Calculations on the cubic SrF2(111)/tetragonal Ba2SnO4(001) heterojunction with r2SCAN+rVV10 with HSE06 band edges yield a valence band offset (SrF2 relative to Ba2SnO4) of -4.12 eV and a conduction band offset (SrF2 relative to Ba2SnO4) of 0.532 eV.
With r2SCAN+rVV10 with HSE06 band edges, we obtain for the trigonal MgO2H2(0001)/trigonal BaMg2Bi2(0001) heterojunction, fit 2 a valence band offset (MgO2H2 relative to BaMg2Bi2) of -4.60 eV and a conduction band offset (MgO2H2 relative to BaMg2Bi2) of 1.37 eV.
With r2SCAN+rVV10, we obtain for a tetragonal MgH2(110)/orthorhombic Si2N2O(110) junction an ideal work of separation (W_sep) of 1.71 J m⁻², a shortest interatomic distance across the interface of 1.48 angstrom and an interface dipole Δ of 0.287 eV.
With r2SCAN+rVV10, we obtain for P4/nmm ThOS(001) on F-43m SiC(110) an ideal work of separation (W_sep) of 0.905 J m⁻², a shortest interatomic distance across the interface of 1.82 angstrom and an interface dipole Δ of -0.681 eV.